Simulation summary

DFT (LDA) predicts that monoclinic Li$_3$Co$_2$NiO$_6$ in C2/m (+0.8% biaxial strain parallel to (001)) has a magnetic moment per atom of 0.08 μ_B/atom.
DFT-PBEsol predicts that scheelite-type cerium arsenate has a magnetic moment per atom of 0.17 μ_B/atom.
DFT-PBE gives ilmenite-type manganese metastannate in R$\bar{3}$ (-3% biaxial strain parallel to (0001)) a magnetic moment per atom of 0.00 μ_B/atom.
DFT-PBEsol gives cubic PtMn$_3$ in Pm$\bar{3}$m (remark: not the ground state) a magnetic moment per atom of 0.49 μ_B/atom.
DFT-PBEsol predicts that Fe4Pd2PtNi in C2/m has a magnetic moment per atom of 1.64 μ_B/atom.
WC gives orthorhombic FeNi$_3$ in Pmmm a magnetic moment per atom of 1.13 μ_B/atom. Experimentally, Fe0.25Ni0.75 (Pm-3m) has a saturation moment per atom of 1.22 μB (single crystal, 300 K, atomically ordered, volume magnetization).
DFT-PBE predicts that NiCu in Pm-3m (at 12 GPa) has a magnetic moment per atom of 0.09 μ_B/atom.
DFT (LDA) predicts that orthorhombic Mn$_2$Fe$_3$Pt$_3$ in Pmm2 (remark: doubtful) has a magnetic moment per atom of 0.64 μ_B/atom.